First-principles data

Compound  System  Theory  Remark  Rice-Wang embrittlement energy per solute atom, signed negative for embrittlers and positive for cohesion enhancers, solute at its lowest-energy site on either fracture surface [eV]
lead solute at the Σ3[1-10](112) symmetrical tilt grain boundary in body-centered cubic molybdenum  A = 0.73 nm² per solute  GGA-PBEsol  only its sign in r2SCAN was checked against measurements  -3.31